Calculations on an O atom (bonded to 2 Zr at 2.02 to 2.06 Å and 1 Hf at 2.20 Å; 2.0 Å from the defect's centre; 3.5 Å into the amorphous Hf0.5Zr0.5O2 from the interface) at an O vacancy (charge 0; 2.7 Å into the amorphous Hf0.5Zr0.5O2 from the interface) in a stack of all-amorphous Hf0.5Zr0.5O2-on-SiO2 stack with HSE06 ΔSCF (remark: atoms' shifts narrowly missed their lab check; one small model of the interface) yield an O 1s binding energy shift with respect to the same atom without the defect of 0.16 eV.
With HSE06 ΔSCF on r²SCAN+rVV10 geometries, we obtain for a surface O atom (bonded to H and 2 La, and to Al of the adsorbate; donating an H bond to O; 0.1 Å above the adsorbate-free surface's top heavy atom) beside the adsorbed product of the step O-AlMe2* + H2O → O-AlMe(OH)* + CH4 (earlier: AlMe3 monomer binds at O-H and loses Me as CH4) on hydroxylated hexagonal La2O3(0001), with 10.0 OH per nm² (coverage 0.83 per nm²) (remark: its lab check passed, but had no case like this; one of several forms of this termination; the surface is metastable, as it has a lower form; the substrate's O line converged slowly; the product may have lower forms; a little less sure, as it converged slowly) an O 1s CLS relative to the substrate component of 3.22 eV.
With LAK ΔSCF on r²SCAN geometries, we obtain for an O atom (neighbours Ga at 1.84 Å (which has 4 O), Ga at 1.86 Å (4 O), Ga at 2.00 Å (4 O); 3.69 Å from the defect) at interstitial H (charge -1; as H on metal; nearest metals Ga at 1.7 Å, Zn at 1.8 Å, Ga at 2.7 Å, Ga at 3.1 Å and In at 3.2 Å) in In-Ga-Zn oxide (amorphous, 2:3:1 metal atomic ratio) (remark: not checked against measurements; a learned potential made the glass; usually not the lowest form at this charge; without the cell's charged background, about 0.2 eV higher per unit of positive charge) a ΔBE(O 1s) relative to the O mean in the defect-free film of 0.56 eV.
Calculations on an O atom (neighbours Ga at 1.83 Å (which has 4 O), Ga at 1.86 Å (4 O), Zn at 2.03 Å (4 O)) in amorphous Ga-Zn oxide (Ga:Zn = 1:1) (defect-free, quenched sample 6) with r²SCAN ΔSCF (remark: not checked against measurements; a learned potential made the glass) yield a ΔBE(O 1s) relative to the O mean in the defect-free film of -0.07 eV.
With r²SCAN ΔSCF, we obtain for an O atom (neighbours Ga at 1.92 Å (which has 5 O), In at 2.06 Å (5 O), In at 2.19 Å (5 O); 2.34 Å from the defect) at interstitial H (charge -1; as H on metal; nearest metals Zn at 1.6 Å, In at 1.9 Å, Zn at 2.4 Å, Zn at 2.5 Å and Ga at 2.9 Å) in In-Ga-Zn oxide (amorphous, 2:1:3 metal atomic ratio) (remark: not checked against measurements; a learned potential made the glass; usually not the lowest form at this charge; without the cell's charged background, about 0.2 eV higher per unit of positive charge) a ΔBE(O 1s) relative to the O mean in the defect-free film of -0.95 eV.
With HSE06 ΔSCF on r²SCAN geometries, we obtain for an O atom (neighbours In at 2.01 Å (which has 5 O), In at 2.08 Å (5 O), In at 2.13 Å (6 O); 3.47 Å from the defect) at an O vacancy holding one H (charge +1; as H on metal; the missing O was bonded to 2 In and 1 Zn; nearest metals Zn at 1.8 Å, In at 2.1 Å, In at 2.6 Å, In at 3.7 Å and Zn at 3.8 Å) in amorphous InZnO_x (In/Zn = 2/1) (remark: not checked against measurements; a learned potential made the glass; includes a lasting rearrangement of the glass; without the cell's charged background, about 0.2 eV higher per unit of positive charge) a ΔBE(O 1s) relative to the O mean in the defect-free film of 0.03 eV.
With LAK ΔSCF on r²SCAN geometries, we obtain for an O atom (neighbours Ga at 1.87 Å (which has 4 O), In at 2.14 Å (4 O), In at 2.15 Å (5 O); 3.89 Å from the defect) at interstitial H (charge -1; as H on metal; nearest metals In at 1.8 Å, In at 2.3 Å, Ga at 2.4 Å, Ga at 2.7 Å and Ga at 3.1 Å) in In-Ga-Zn oxide (amorphous, 1:3:2 metal atomic ratio) (remark: not checked against measurements; a learned potential made the glass; usually not the lowest form at this charge; includes a lasting rearrangement of the glass; without the cell's charged background, about 0.2 eV higher per unit of positive charge) a ΔBE(O 1s) relative to the O mean in the defect-free film of -0.02 eV.
With HSE06 ΔSCF on r²SCAN geometries, we obtain for the O atom (of those within 4 Å) whose 1s level changes most at an O vacancy holding one H (charge -1; with two electrons trapped on metals) in amorphous InZnO_x (In/Zn = 1/2) (remark: not checked against measurements; a learned potential made the glass; without the cell's charged background, about 0.2 eV higher per unit of positive charge; most sites may ionize in a larger cell; some sites include a lasting rearrangement of the glass; most sites are probably less stable than at charge +1) an O 1s ⟨ΔEb⟩ over 24 sites (zero at the mean O binding energy of the film without defects) of -0.25 eV, a minimum ΔEB(O 1s) over 24 sites, referenced to the mean for O in the defect-free film of -1.13 eV, a XPS binding-energy shift of O 1s from the oxygen average in the defect-free film (highest value among 24 sites) of 0.49 eV, a ΔBE(O 1s) vs. the defect-free film's O mean, avg. of the 3 sites bonded to 2 In + 1 Zn of -0.77 eV, a ΔBE(O 1s) vs. the defect-free film's O mean, avg. of the 7 sites bonded to 2 In + 2 Zn of 0.05 eV and a ΔBE(O 1s) vs. the defect-free film's O mean, avg. of the 6 sites bonded to 1 In + 3 Zn of -0.16 eV.
With HSE06 ΔSCF, we obtain for an O atom (bonded to 3 Al at 1.76 to 1.91 Å; 2.7 Å from the defect's centre; 4.2 Å into the amorphous Al2O3 from the interface) at an O vacancy with added F (charge +1; 1.8 Å into the amorphous Al2O3 from the interface) in a stack of amorphous Al2O3 on amorphous In3GaZn2O8 (remark: atoms' shifts narrowly missed their lab check; one small model of the interface; includes a wider rearrangement of the stack) an EB − ⟨EB⟩ for O 1s (average taken inside the amorphous Al2O3 without the defect) of 0.68 eV.
Calculations on an O atom (bonded to 2 H, and to Hf of the surface; donating an H bond to O) of intact adsorbed H2O on hydroxylated m-HfO2(-111) with 2.3 terminal OH, 2.3 bridging OH and 2.3 H2O per nm² (coverage 0.76 × 10¹⁴ cm⁻²) with HSE06 ΔSCF on r²SCAN+rVV10 geometries (remark: not checked against measurements) yield an EB(O 1s) − EB(O 1s of O bonded to 2 H in gas-phase H2O) of -1.75 eV.
Calculations on an O atom (bonded to C, and to Ti of the surface) of intact adsorbed HCOOH on chlorinated rutile TiO2(110), with 2.6 terminal Cl and 2.6 bridging Cl per nm² (coverage 0.87 per nm²) with PBEsol ΔSCF on r²SCAN+rVV10 geometries (remark: not checked against measurements) yield an O 1s core-electron binding energy shift (ΔCEBE) relative to O bound to C in an isolated HCOOH molecule of -0.29 eV.
With LAK ΔSCF on r²SCAN geometries, we obtain for an O atom (bonded to 4 Hf at 2.12 to 2.21 Å; 2.6 Å from the defect's centre; 4.2 Å into the monoclinic HfO2(010) from the electrode's outer plane) at N on O's site (4.5 Å into the monoclinic HfO2(010) from the electrode's outer plane) in a stack of Mo(110)/m-HfO2(010)/Mo(110) (+5.6 O/nm²) (remark: atoms' shifts narrowly missed their lab check; one small model of the interface) an O 1s binding energy shift with respect to the same atom without the defect of -0.23 eV.
With r²SCAN ΔSCF on HSE06 geometries, we obtain for an O atom (bonded to 1 H at 1.02 Å and 3 In at 2.17 to 2.26 Å; bonded to the added H; 3.4 Å into the amorphous In2O3 from the interface) at an O vacancy with added 2 H (charge +4; 5.2 Å into the amorphous In2O3 from the interface) in a stack of all-amorphous HfO2-on-In2O3 stack (remark: atoms' shifts narrowly missed their lab check; one small model of the interface; includes a wider rearrangement of the stack; an unsure alignment; the passivant doesn't stay bonded at the defect) an EB − ⟨EB⟩ for O 1s (average taken inside the amorphous In2O3 without the defect) of 1.36 eV.
With PBEsol ΔSCF on HSE06 geometries, we obtain for an O atom (bonded to 3 Al at 1.76 to 1.87 Å; 4.9 Å into the amorphous Al2O3 from the interface) in a stack of o-HfO2(100) on a-Al2O3 (remark: atoms' shifts narrowly missed their lab check; one small model of the interface) a ΔEB(O 1s) referenced to the average line position inside the a-Al2O3 layer of -0.46 eV, an initial-state O 1s core-level shift with respect to the average line position inside the a-Al2O3 of -0.49 eV and a final-state part of the O 1s CLS (vs. a-Al2O3 interior mean) of 0.03 eV.
With HSE06 ΔSCF, we obtain for an O atom (bonded to 1 H at 0.96 Å and 3 Ga at 2.02 to 2.10 Å; bonded to the added H; 1.4 Å into the β-Ga2O3 from the interface) at an O vacancy with added 2 H (charge +2; 0.6 Å into the amorphous Al2O3 from the interface) in a stack of a-Al2O3 on (-201)-oriented β-Ga2O3 (remark: atoms' shifts narrowly missed their lab check; one small model of the interface; the glass has partly ordered; atoms move off their sites) an O 1s core-level binding-energy shift vs. the mean line in undefected β-Ga2O3 of 1.99 eV.
Calculations on an added O atom (bonded to 1 H at 0.96 Å, 1 Ga at 1.84 Å and 1 Al at 1.96 Å; 0.7 Å into the amorphous Al2O3 from the interface at the Ga face (0001) of Al0.25Ga0.75N) at a Ga dangling bond (backed by three N) with added OH (charge 0; 0.3 Å into the amorphous Al2O3 from the interface at the Ga face (0001) of Al0.25Ga0.75N) in a stack of Al2O3/Al0.25Ga0.75N(0001) with PBEsol ΔSCF on HSE06 geometries (remark: atoms' shifts narrowly missed their lab check; one small model of the interface; the glass has partly ordered) yield an EB − ⟨EB⟩ for O 1s (average taken inside the amorphous Al2O3 without the defect) of 0.93 eV, a ΔE_init(O 1s) relative to the mean binding energy inside defect-free a-Al2O3 of 0.78 eV and a final-state term in ΔEB(O 1s), taking the interior mean of the defect-free amorphous Al2O3 as zero of 0.15 eV.